Relaxed structures from a DFT study of an O vacancy near the interface of orthorhombic Hf0.5Zr0.5O2(100) on amorphous Al2O3

They can include metastable forms and reference structures, such as a clean host or a free molecule. Learned potentials proposed many of the starting structures, and made any amorphous part.

A periodic cell (Al108Hf50O361Zr50, charge -1, net moment 1 μB), relaxed in HSE06:
569
Lattice="11.3553 11.343 0 -11.2586 11.343 0 0 0 24.4208" pbc="T T T"
O -7.709 8.156 0.108
O 3.446 8.238 0.086
O -3.853 8.746 0.13
O -6.818 10.735 0.077
O 4.543 10.77 0.074
O 6.402 12.819 0.128
O 7.165 15.277 0.06
O -2.688 17.496 0.116
O 1.41 3.409 0.168
O -2.695 6.128 0.16
O -5.032 12.843 0.166
O 1.394 14.76 0.177
O -6.605 15.701 0.244
O 4.751 15.82 0.236
O 7.688 9.123 0.417
O -1.226 10.077 0.37
O 10.135 10.193 0.44
O 1.895 11.024 0.44
O -2.328 13.483 0.427
O -0.175 6.476 0.509
O -9.47 10.988 0.526
O 9.103 13.562 0.52
O -0.198 17.824 0.514
Zr 6.511 10.907 0.936
Zr -4.876 11.005 0.946
Zr 4.239 6.475 1.007
Zr 4.179 17.692 1.04
Zr -9.333 13.012 1.136
Zr 1.961 13.009 1.126
Zr -2.461 15.629 1.121
Zr -2.415 4.267 1.153
Zr -0.19 8.316 1.238
Zr -0.147 19.675 1.266
Hf 1.132 5.104 1.393
Hf 1.075 16.428 1.415
Hf -3.737 18.68 1.39
Hf -3.762 7.229 1.503
Hf -8.041 9.722 1.47
Hf 3.296 9.742 1.457
Hf -1.385 11.952 1.537
Hf -5.711 14.327 1.489
Hf 5.628 14.311 1.462
Hf 9.97 12.034 1.607
O -7.469 13.126 1.827
O 3.827 13.183 1.783
O 6.011 6.104 2.031
O -3.139 10.951 1.968
O -0.664 15.379 2.041
O -0.634 4.099 2.093
O 1.534 8.689 2.091
O 8.188 11.139 2.077
O 1.603 19.945 2.067
O -5.386 6.219 2.242
O -1.868 7.947 2.402
O 0.468 1.168 2.524
O 2.794 5.692 2.531
O -6.21 10.2 2.462
O 5.14 10.239 2.473
O 0.466 12.486 2.462
O -3.927 14.759 2.54
O 2.827 16.991 2.5
O -1.771 19.314 2.456
O 7.379 14.756 2.556
O -7.451 8 2.744
O 3.867 8.053 2.736
O -2.881 17.064 2.746
O 1.664 3.422 2.768
O -2.943 5.687 2.792
O -5.199 12.552 2.762
O 6.074 12.615 2.775
O 1.646 14.768 2.783
O -0.747 10.304 2.865
O -0.674 21.668 2.903
O 0.377 6.492 3.07
O 7.128 8.548 3.131
O -4.2 8.564 3.107
O -8.641 10.918 3.136
O 2.663 10.983 3.101
O 0.423 17.774 3.078
O -1.864 13.112 3.191
O -6.356 15.308 3.206
O 4.936 15.312 3.175
O 9.501 13.193 3.26
Zr -2.499 9.666 3.711
Zr 8.823 9.679 3.72
Zr -6.914 11.979 3.743
Zr 4.402 11.991 3.741
Zr -0.116 2.938 3.789
Zr -4.717 5.124 3.844
Zr 2.135 7.448 3.761
Zr -0.133 14.242 3.761
Zr -4.643 16.499 3.788
Zr 2.166 18.777 3.79
Hf 3.095 4.128 4.092
Hf -1.412 6.381 4.065
Hf -5.97 8.641 4.091
Hf 5.348 8.671 4.079
Hf -10.477 10.917 4.126
Hf 0.825 10.896 4.084
Hf -3.692 13.193 4.081
Hf 7.63 13.173 4.07
Hf 3.129 15.435 4.091
Hf -1.394 17.748 4.054
O 5.442 6.606 4.617
O -3.553 11.129 4.646
O -8.05 13.387 4.632
O 3.254 13.394 4.626
O -1.239 15.705 4.645
O -1.258 4.372 4.683
O -5.839 6.617 4.711
O 0.98 8.883 4.669
O 7.754 11.119 4.675
O 1.023 20.216 4.659
O 0.178 1.31 5.144
O 2.424 5.854 5.12
O -2.073 8.107 5.08
O -6.592 10.389 5.122
O 4.707 10.404 5.12
O 0.215 12.632 5.1
O -4.307 14.911 5.149
O 2.479 17.172 5.106
O -2.028 19.475 5.108
O 7.004 14.875 5.168
O 1.345 3.574 5.403
O -3.201 5.833 5.378
O -7.734 8.124 5.391
O 3.589 8.134 5.383
O -0.916 10.376 5.438
O -5.427 12.648 5.401
O 5.88 12.639 5.411
O 1.372 14.9 5.404
O -3.148 17.204 5.353
O -0.847 21.728 5.463
O -0.16 6.594 5.805
O -4.658 8.866 5.801
O 6.623 8.858 5.815
O -9.178 11.114 5.843
O 2.12 11.111 5.821
O -2.389 13.398 5.814
O 8.909 13.385 5.846
O -6.907 15.658 5.839
O 4.418 15.651 5.822
O -0.112 17.935 5.795
Zr -2.548 4.089 6.407
Zr 4.242 6.373 6.386
Zr -0.28 8.641 6.396
Zr -4.782 10.903 6.396
Zr 6.524 10.904 6.409
Zr 2.009 13.143 6.395
Zr -9.289 13.154 6.407
Zr -2.508 15.451 6.387
Zr 4.29 17.704 6.406
Zr -0.235 19.98 6.411
Hf 0.976 5.165 6.719
Hf -3.529 7.422 6.709
Hf -8.031 9.701 6.749
Hf 3.272 9.705 6.738
Hf -1.269 11.968 6.711
Hf 10.045 11.974 6.737
Hf -5.757 14.234 6.735
Hf 5.554 14.223 6.742
Hf 1.012 16.495 6.71
Hf -3.479 18.779 6.712
O 6.09 6.274 7.23
O -0.713 4.003 7.311
O -5.217 6.276 7.262
O 1.547 8.612 7.31
O -2.981 10.845 7.322
O 8.327 10.844 7.339
O -7.465 13.084 7.318
O 3.835 13.083 7.31
O -0.678 15.347 7.296
O 1.595 19.953 7.31
O 0.476 1.127 7.739
O 2.747 5.692 7.694
O 0.509 12.467 7.711
O -3.988 14.771 7.732
O 2.781 17.021 7.692
O -1.77 7.961 7.757
O -6.245 10.214 7.799
O 5.056 10.216 7.803
O 7.317 14.767 7.754
O -1.718 19.308 7.77
O -2.846 5.678 7.989
O -7.399 7.961 8.009
O 3.912 7.969 8.005
O -0.652 10.212 8.03
O -2.8 17.03 7.976
O -0.601 21.558 8.049
O 1.628 3.409 8.057
O -5.109 12.507 8.051
O 6.196 12.506 8.06
O 1.662 14.744 8.053
O 0.439 17.651 8.445
O 0.399 6.308 8.451
O -4.124 8.529 8.452
O 7.183 8.528 8.455
O -8.599 10.82 8.506
O 2.702 10.828 8.496
O -1.842 13.122 8.476
O 9.472 13.129 8.496
O -6.341 15.34 8.49
O 4.958 15.345 8.485
Zr -4.667 5.161 9.011
Zr 2.145 7.387 9.006
Zr -0.143 14.212 9.038
Zr -4.615 16.508 9
Zr 2.181 18.727 9.007
Zr -0.179 2.873 9.05
Zr -2.447 9.714 9.077
Zr 8.861 9.718 9.092
Zr -6.856 11.93 9.054
Zr 4.447 11.928 9.053
Hf -10.463 10.816 9.305
Hf 0.839 10.809 9.29
Hf 3.122 4.001 9.372
Hf -1.407 6.39 9.352
Hf -5.907 8.575 9.407
Hf 5.401 8.578 9.409
Hf -3.635 13.189 9.414
Hf 7.671 13.19 9.427
Hf 3.159 15.344 9.362
Hf -1.362 17.737 9.354
O -5.909 6.539 9.834
O 5.398 6.537 9.825
O 0.957 8.811 9.927
O 1.003 20.154 9.931
O -1.212 4.371 10.009
O -3.578 11.168 9.983
O 7.734 11.174 9.996
O -8.041 13.315 9.96
O 3.266 13.317 9.951
O -1.168 15.713 9.998
O 2.48 5.733 10.233
O 2.522 17.075 10.229
O 0.215 1.196 10.3
O 0.27 12.535 10.278
O -4.196 14.939 10.317
O 7.097 14.934 10.339
O -1.993 8.115 10.411
O -1.945 19.46 10.42
O -3.224 5.881 10.547
O -6.549 10.334 10.51
O 4.759 10.335 10.515
O -3.177 17.231 10.542
O -0.982 10.431 10.627
O 10.321 10.434 10.641
O 1.323 3.483 10.727
O -7.766 8.06 10.666
O 3.546 8.061 10.669
O -5.505 12.695 10.734
O 5.801 12.69 10.737
O 1.367 14.824 10.719
O -4.516 8.895 11.01
O 6.797 8.899 11.012
O -0.168 6.612 11.178
O -9.182 10.929 11.198
O 2.129 10.924 11.198
O -2.352 13.362 11.161
O 8.95 13.367 11.176
O -6.876 15.574 11.243
O 4.424 15.576 11.236
O -0.125 17.954 11.176
Zr -9.385 12.901 11.537
Zr 1.926 12.898 11.523
Zr 4.111 6.275 11.64
Zr -0.235 8.751 11.646
Zr 4.154 17.617 11.636
Zr -2.68 4.154 11.658
Zr -4.787 10.857 11.706
Zr 6.521 10.857 11.716
Zr -2.635 15.501 11.651
Zr -0.193 20.095 11.654
Hf 0.796 5.049 11.899
Hf 0.843 16.388 11.893
Hf -3.429 7.411 11.959
Hf -3.378 18.756 11.969
Hf -7.917 9.534 12.118
Hf 3.403 9.536 12.126
Hf -1.252 11.945 12.172
Hf 10.056 11.948 12.188
Hf 5.367 14.066 12.239
O -5.402 6.834 12.342
O 5.906 6.842 12.34
Hf -5.946 14.06 12.251
O -0.858 4.123 12.667
O 2.357 5.922 12.731
O -2.861 10.672 12.7
O 8.443 10.682 12.73
O -0.813 15.456 12.656
O 2.399 17.273 12.721
O 1.512 8.53 12.792
O -7.858 13.316 12.786
O 3.456 13.312 12.77
O 1.554 19.874 12.791
O 0.382 1.643 12.933
O 0.432 12.975 12.916
O -4.159 14.708 12.96
O 7.146 14.716 12.971
O -2.996 5.699 13.101
O -1.632 8.072 13.113
O -0.184 10.342 13.106
O -2.955 17.039 13.1
O -1.582 19.422 13.127
O -0.133 21.695 13.11
O -6.109 9.785 13.18
O 5.208 9.793 13.19
O -5.156 12.242 13.227
O 6.153 12.249 13.234
O -7.493 7.698 13.434
O 3.821 7.697 13.438
O -3.921 8.25 13.824
O 7.384 8.255 13.83
O -1.883 1.964 13.915
O 1.356 3.874 13.917
Al -5.68 7.794 13.889
Al 5.632 7.782 13.906
O -8.443 10.43 13.906
O 2.877 10.424 13.917
O -1.835 13.294 13.902
Al -0.292 14.306 13.937
O 1.411 15.219 13.885
Al -0.349 2.977 13.955
Al 2.151 18.498 14.046
Al 2.117 7.15 14.054
Al -2.636 9.498 14.069
Al 8.664 9.5 14.098
Al 2.873 2.9 14.211
Al 1.204 9.896 14.191
Al 2.922 14.241 14.189
O -6.852 15.121 14.171
O 4.449 15.13 14.152
Al 1.242 21.249 14.203
Al 7.956 14.048 14.37
Al -3.344 14.05 14.362
O 0.307 6.364 14.47
O 0.352 17.703 14.462
Al -3.633 5.717 14.747
Al -1.143 7.338 14.726
Al -1.086 18.693 14.743
O -5.384 6.067 14.793
O 5.931 6.059 14.783
Al -3.568 17.062 14.764
Al -4.871 11.67 14.861
Al 6.437 11.655 14.862
Al -7.103 9.93 15.011
Al 4.21 9.927 15.037
Al 4.484 5.157 15.232
O -3.538 10.541 15.244
Al 4.511 16.51 15.207
O 1.59 8.411 15.29
O 7.765 10.533 15.288
O 2.795 17.152 15.349
O 1.615 19.758 15.29
O -3.217 4.119 15.422
Al 0.956 4.957 15.412
O 2.761 5.8 15.363
O -1.28 9.035 15.379
O -3.135 15.455 15.415
Al 1.007 16.296 15.397
O -1.227 20.396 15.39
O -6.041 8.512 15.489
O 5.274 8.507 15.508
O 7.049 13.132 15.516
O -4.281 13.161 15.509
O 2.339 13.448 15.542
O -0.512 3.858 15.6
O -10.547 10.969 15.642
O 0.773 10.954 15.628
O -8.956 13.449 15.568
O -0.432 15.166 15.578
O -2.4 6.589 15.726
O -2.344 17.945 15.726
O -6.262 11.307 15.809
O 5.057 11.302 15.833
O -8.084 9.917 16.526
Al -9.639 12.244 16.522
Al 1.674 12.238 16.504
Al -0.302 9.944 16.569
O 3.239 9.912 16.556
Al -0.267 21.306 16.59
Al -1.949 3.953 16.675
Al -1.856 15.257 16.656
Al -3.11 10.281 16.934
O 4.451 4.897 16.988
Al -5.205 8.128 17
Al 6.122 8.128 17.022
Al 2.197 8.623 16.958
Al 8.184 10.287 16.99
O 4.472 16.235 16.961
Al 2.225 19.98 16.955
O 1.157 5.224 17.226
Al -3.95 13.335 17.213
Al 7.361 13.308 17.218
O 1.195 16.579 17.217
O -2.246 2.303 17.318
O -3.471 8.609 17.313
O -2.195 13.617 17.307
O -4.678 6.441 17.431
O 7.848 8.612 17.352
O -1.512 10.862 17.409
O 9.79 10.886 17.45
O -4.599 17.776 17.395
Al 2.914 5.655 17.491
Al -6.995 10.98 17.491
Al 4.328 10.98 17.529
Al 2.946 17.008 17.484
Al -2.77 6.86 17.662
O -3.999 11.609 17.709
O 0.473 12.696 17.742
Al -2.714 18.18 17.71
O 0.433 1.376 17.765
O 3.074 7.373 17.783
O 0.693 9.148 17.798
O 7.321 11.618 17.794
O 2.824 11.989 17.838
O 3.109 18.728 17.775
O 0.74 20.522 17.818
O -5.984 9.395 17.927
O -8.495 11.969 17.854
O 6.467 14.548 17.903
O -4.813 14.581 17.949
Al 5.966 16.185 17.92
O -2.343 5.061 17.991
O 5.348 9.398 17.966
Al -5.324 16.234 17.989
O -2.162 16.378 17.956
O -1.003 7.133 18.246
O -0.942 18.523 18.231
Al -1.187 12.463 18.275
Al 10.128 12.506 18.27
Al 0.198 5.843 18.593
Al 0.217 17.202 18.577
O -6.23 11.591 19.014
O 5.087 11.624 19.051
Al 1.654 12.449 19.142
Al -9.642 12.433 19.174
O 3.088 5.336 19.305
Al 0.007 8.32 19.288
O 3.133 16.704 19.301
Al 0.028 19.68 19.304
Al -4.38 11.406 19.418
O 1.187 6.997 19.479
Al 6.918 11.43 19.518
O 1.22 18.355 19.487
Al -6.332 9.219 19.615
O -3.218 18.013 19.634
O 1.662 2.845 19.748
O -3.357 6.792 19.728
Al 4.998 9.161 19.653
O 1.708 14.206 19.725
O 5.881 16.268 19.685
O -1.126 2.123 19.805
O -0.479 4.733 19.776
Al 3.038 7.234 19.777
O -1.046 13.472 19.779
O -0.401 16.105 19.812
O -5.336 16.308 19.752
Al 3.062 18.595 19.763
O 4.96 7.427 19.89
O -6.346 7.479 19.877
O -8.114 9.206 19.851
O 3.21 9.208 19.852
O 0.495 11.178 19.93
O -2.42 11.512 19.897
Al -2.222 16.447 19.95
Al -2.292 5.127 19.962
O -10.808 11.199 19.967
O 8.832 11.522 20.01
O -1.519 8.878 20.125
Al 3.054 3.874 20.242
O -1.515 20.228 20.184
O -3.214 3.69 20.331
Al -5.034 6.45 20.349
O -4.879 9.991 20.343
O -4.411 12.925 20.273
O -6.813 14.157 20.286
O -3.128 15.009 20.331
Al 3.067 15.25 20.253
Al 0.075 3.209 20.423
O 6.407 9.988 20.429
Al -6.846 12.404 20.438
O 6.843 12.959 20.405
O 4.458 14.187 20.36
Al 0.129 14.563 20.418
Al -4.964 14.666 20.42
O -8.53 11.888 20.512
O 2.743 11.907 20.474
Al 4.412 12.43 20.454
Al 6.298 14.707 20.493
Al 6.296 6.495 20.587
Al -1.052 10.553 20.642
Al -2.643 13.293 20.614
Al -9.289 10.246 20.745
Al 2.011 10.259 20.705
Al 10.243 10.582 20.686
Al 8.635 13.313 20.664
O 0.764 8.961 20.947
O 0.791 20.324 20.959
Al -2.431 7.681 21.147
Al -2.48 18.946 21.132
O -2.016 5.983 21.571
O -1.977 17.28 21.605
O 7.155 7.734 21.736
O 2.899 7.226 21.77
O 3.022 18.541 21.796
O 2.522 4.29 21.934
O -6.285 11.606 21.944
O 2.473 15.711 21.922
O 4.915 11.664 21.991
O 0.22 2.779 22.133
O -4.926 6.246 22.087
O -3.592 8.692 22.057
Al -5.002 10.284 22.091
Al 6.079 10.306 22.132
O 0.264 14.123 22.128
O 5.679 5.862 22.225
O -5.023 14.497 22.258
O 6.263 14.846 22.307
O 0.437 6.339 22.435
Al 0.254 8.098 22.389
O -8.577 10.099 22.431
O 2.649 10.17 22.408
O -1.034 10.564 22.394
O 10.359 10.656 22.444
O -2.459 13.324 22.372
O 8.798 13.407 22.436
Al 0.115 19.572 22.39
O -6.045 8.887 22.538
O 5.108 8.878 22.534
O 0.386 17.82 22.467
Al 2.113 5.902 22.642
Al 2.056 17.325 22.638
Al -7.752 8.555 22.803
Al 3.395 8.596 22.799
O -1.665 19.543 22.778
Al 1.799 2.984 22.922
O -1.461 7.99 22.882
Al 1.824 14.384 22.931
Al 6.066 7.41 23.138
Al -4.756 7.778 23.114
O 7.455 10.735 23.1
Al -7.628 11.468 23.113
Al 3.58 11.492 23.19
Al -1.255 6.01 23.292
O -3.871 10.891 23.34
Al -5.462 15.846 23.308
Al -1.267 17.286 23.292
Al -1.099 2.494 23.442
Al -2.464 9.59 23.389
O -8.511 12.948 23.393
O 2.781 13.024 23.403
Al -1.061 13.795 23.406
Al 7.338 13.825 23.397
Al 6.1 16.311 23.425
Al 8.917 9.757 23.538
Al -3.863 13.642 23.464
O -1.269 4.247 23.784
O 0.789 8.932 23.814
Al 0.25 10.672 23.789
O -1.254 15.548 23.787
O 0.747 20.284 23.834
Al 0.349 22.079 23.859
O -0.112 12.428 24.229
O -0.097 1.155 24.268
O -5.385 6.677 24.344
O 2.412 5.837 24.351
O -4.173 15.216 24.409
O 2.408 17.184 24.357
